Calculated properties

DFT-HSE06 predicts that alpha-germanium telluride in No. 160 (strained +4.5% in shear between [11̄00] and [112̄0]) has a calculated bandgap energy of 0.31 eV. When unstrained GeTe (R3m) is measured, the optical gap is 0.8 eV (crystalline, approximate absorption edge, probably Burstein-shifted above the true gap).

DFT-r2SCAN gives Cu₈RuCoPt₄ in No. 10 a N(E) within ~0.4 eV of EF of 0.500 states/eV per atom, a spin polarization ratio near the Fermi energy of -10.72 % and a largest local spin magnetic moment μ_spin of 1.929 μB.

DFT-PBEsol predicts that Pt₅Fe in No. 123 has a net magnetic moment μ of 0.57 μ_B/atom.

DFT-r2SCAN gives AuSbTe in No. 12 a heat of formation of -0.07 eV/atom.

DFT-r2SCAN predicts that PbSnCs₂Se₆ in No. 1 has a conduction-band effective mass of 0.60 m0.

DFT-HSE06 gives Sb₄SeTe₅ in No. 44 a calculated bandgap energy of 0.00 eV.

DFT (LDA) predicts that Al₂FePd₆ in No. 69 (remark: doubtful: it includes the strain energy of another functional's geometry) has a heat of formation of -0.52 eV/atom.

DFT-PBEsol predicts that WHf4C5 in R3m has a calculated bandgap energy of 0.00 eV.